HfZrTi2Se8, freestanding sheet, in-plane uniaxial ε = -0.5%, ⊥ shortest lattice translation by TASK -> valence band maximum below the vacuum level 5.6 eV
In2Si2P3Br3, freestanding sheet, at the lattice parameters of Al2Si2P3Br3 by HSE06 (remark: doubtful) -> valence band maximum below the vacuum level 5.9 eV
GaB3N2P2, sheet, +2% uniaxial strain in its plane, at right angles to a shortest lattice vector by vdW-DF3-opt2 (remark: doubtful) -> valence band maximum below the vacuum level 5.3 eV
ScAlCl6, freestanding sheet, +3% in-plane biaxial strain by LDA -> valence band maximum below the vacuum level 8.3 eV
SnS2, freestanding sheet, -2.4% in-plane biaxial strain by PBEsol -> valence band maximum below the vacuum level 6.5 eV
MgCl2, freestanding sheet, +1% in-plane biaxial strain by HSE12s -> valence band maximum below the vacuum level 9.4 eV
ZnCl2, freestanding sheet, +0.75% in-plane biaxial strain by HSEsol -> valence band maximum below the vacuum level 8.8 eV
InBr3, freestanding sheet by PBEsol -> valence band maximum below the vacuum level 7.3 eV
Hg6TeS3Se2, freestanding sheet, +2.4% in-plane biaxial strain by HSE06@PBE (remark: doubtful) -> valence band maximum below the vacuum level 5.9 eV
Hf3TiS8, freestanding sheet, +1.5% in-plane biaxial strain by r²SCAN -> valence band maximum below the vacuum level 6.7 eV
LaI3, freestanding sheet by PBEsol+SOC -> valence band maximum below the vacuum level 5.7 eV
Bi2Te3, freestanding sheet by PBE0@PBE -> valence band maximum below the vacuum level 5.9 eV
Sn3S4Se2, freestanding sheet, +0.75% in-plane biaxial strain by r²SCAN -> valence band maximum below the vacuum level 6.6 eV
AsSbSeTe2, freestanding sheet by vdW-DF2 (remark: doubtful) -> valence band maximum below the vacuum level 6.0 eV
AlSe, freestanding sheet, +2% in-plane biaxial strain by HSE06@PBE -> valence band maximum below the vacuum level 6.2 eV
BiSbTe3, freestanding sheet, +2% uniaxial strain along the shortest lattice vector by HSEsol -> valence band maximum below the vacuum level 5.5 eV
HfSn2S6, freestanding sheet, +4.8% in-plane biaxial strain by LDA -> valence band maximum below the vacuum level 6.9 eV
Sn2SeTe, freestanding sheet by HSE06 -> valence band maximum below the vacuum level 4.2 eV
In3GaTe4, freestanding sheet, +0.75% uniaxial strain along the shortest lattice vector by rSCAN (remark: doubtful) -> valence band maximum below the vacuum level 5.7 eV
SnGeS4, freestanding sheet, at the lattice parameters of SnGeSe4 by r²SCAN -> valence band maximum below the vacuum level 7.1 eV
AmOI, freestanding sheet by HSE06 -> valence band maximum below the vacuum level 6.7 eV
HfSn2Se6, freestanding sheet, at the lattice parameters of HfSn2S6 by HSE06 -> valence band maximum below the vacuum level 6.1 eV
CdBr2, sheet by LDA -> valence band maximum below the vacuum level 7.4 eV
ScSbSe3, freestanding sheet, +0.8% in-plane biaxial strain by HSE06 (remark: doubtful) -> valence band maximum below the vacuum level 6.6 eV